Calculated properties

## orthorhombic palladium disulfide [Pbca, No. 61]
r2SCAN with spin–orbit coupling results
remark: The undoped crystal's own electrons and holes change the coefficient by 10 μV/K or more up to 10¹⁹ per cm³ at 300 K, up to 10²⁰ at 600 K and up to 10²⁰ at 900 K, and the second set's often at heavier doping and lower temperature too. Those values, of which some even have their sign reversed, hang on the gap, and on giving electrons and holes the same relaxation time. r2SCAN usually makes a gap too narrow. HSE06 gives these bands a gap of 0.86 eV
undoped Seebeck coefficient (300 K): -52 μV/K
undoped Seebeck coefficient (600 K): -33 μV/K
undoped Seebeck coefficient (900 K): -22 μV/K